{"formula": "Cs5P2I", "sg": "I4/mcm", "case": "(110)-oriented surface", "xc": "r2SCAN+rVV10", "remark": "perhaps lowered by a distortion", "surface energy [J/m²]": 0.27}
{"formula": "scheelite ScVO4", "case": "Ni incorporated on the Sc sublattice (Ni_Sc)", "xc": "r2SCAN, against HSE06's band edges", "defect's donor level, below the conduction-band bottom [eV]": 2.97, "defect's acceptor level, above the valence-band top [eV]": 1.19, "defect's deepest level, from the nearer band edge [eV]": 1.19}
{"formula": "Sr2MnNbO6", "sg": "I4/m", "xc": "r2SCAN+U", "net moment [μB per atom]": 0.00}
{"formula": "Mn6Fe7", "sg": "C2/m", "case": "(11-4)-oriented surface, slab: large", "xc": "RPBE", "adsorption energy of H by RPBE [eV]": -0.479}